Q: What does DFT-r2SCAN give for a Ga atom (bonded to 4 O; 2.87 Å from the defect) at interstitial H (charge -1; as a hydroxyl; nearest metals Ga at 2.5 Å, In at 2.6 Å, In at 2.9 Å, Ga at 2.9 Å and In at 3.0 Å) in underdense amorphous InGaZnO4 of density 5.24 g/cm³ (remark: such values missed their lab check; a learned potential made the glass; metals trap two of the electrons, and in HSE06 such forms are almost never as stable as charge +1; includes a lasting rearrangement of the glass)?
A: The ⁷¹Ga NMR quadrupolar coupling parameter C_Q is 8.6 MHz and the EFG asymmetry parameter η is 0.62.